Computed values

Compound & Space group & Case & lab value & Method & Remark & Mean electron mass [electron masses] \\
\hline
monoclinic ZrS₂ (zirconium disulfide) & #14 & uniaxially strained by +0.75% along [001] & - & GFN1-xTB (tight binding) & doubtful & 3.37 \\
rock salt rubidium hydride & - & -0.75% (001) biaxial strain & - & PBE & doubtful: the differences between the cells may be largely numerical noise or rounding & 0.48 \\
rhombohedral AlInO₃ & #161 & (0001) plane strained biaxially by +1.6%, remaining dimensions unchanged & - & AM05 & - & 0.27 \\
rhombohedral H₆Na₃O₇Ta & #146 & - & - & PBEsol & - & 0.53 \\
anatase-type SnO2 & I41/amd & +2.4% biaxial strain in the (001) plane & unstrained SnO2 (P42/mnm): electron mass 0.3 m_e (density-of-states) & revPBE+D3(BJ) & - & 0.24 \\
cubic AgCl₆Rb₂Sb & - & -2.4% (111) biaxial strain & - & LDA & - & 0.35 \\
rhombohedral Mg₂SSe & #166 & - & - & LDA & - & 0.31 \\
monoclinic InS (indium monosulfide) & #12 & (001) plane strained biaxially by +1%, remaining dimensions unchanged & unstrained InS (orthorhombic, Pnnm): electron mass 0.4 m_e & rev-vdW-DF2 & - & 0.27 \\